When the (11-20) surface of MgZn2N2 in P-3m1 (t_film = 8.3 Å) is calculated with r2SCAN+D3(BJ), the computed direct band gap is 0.423 eV.